Calculated properties

CaCu4Zn4 in I4/m
functional: r²SCAN
density of states within about 0.2 eV of the Fermi level: 0.351 states/eV per atom